{"formula": "Cs2Ga2O(BO3)2", "sg": "P21/c", "xc": "r²SCAN shifted to the HSE06 gap", "long-wavelength limit of the optical refractive index n∞": 1.63, "high-frequency dielectric constant ε∞": 2.65, "index of refraction at 589 nm": 1.64, "zero-frequency electronic birefringence Δn(0)": 0.014, "birefringence Δn at 589 nm": 0.015, "Vd": 60}
{"formula": "monoclinic Sr3AcV2O8", "sg": "C2, No. 5", "xc": "r²SCAN+U shifted to the HSE06 gap", "long-wavelength limit of the optical refractive index n∞": 2.33, "high-frequency dielectric constant ε∞": 5.42, "index of refraction at 589 nm": 1.81, "zero-frequency electronic birefringence Δn(0)": 0.468, "birefringence Δn at 589 nm": 0.666, "energy at which direct absorption first reaches 1 per micrometre [eV]": 1.88}